formula; case; theory; remark; isotropic ²³Na hyperfine coupling a [MHz]; axial ²³Na hyperfine coupling b (A∥ = a + 2b) [MHz]
MgO; defect pair of Na substituting for Mg and a Mg-site vacancy, charge 0, spin 3/2, about Cs symmetry, nucleus: Na with 6 O at 2.21 to 2.25 Å, part of the defect, 2.25 Å from the atom with the most spin; r2SCAN on HSE06 geometries; the isotropic part lacks core polarization; -2.59; -0.37